DFT (r2SCAN) run on tetragonal Ga₂InP₃ in I4̄m2, [100] axis strained uniaxially by -3.6% finished: lowest optical phonon frequency at Γ (imaginary shown as negative) = 74.96 cm⁻¹, orientationally averaged electronic relative permittivity εr,∞ = 9.480, mean long-wavelength refractive index = 3.079
PET-OMat-S (machine-learned potential) run on TaSiC2 in P3m1 finished: lowest optical phonon frequency at Γ (imaginary shown as negative) = 132.6 cm⁻¹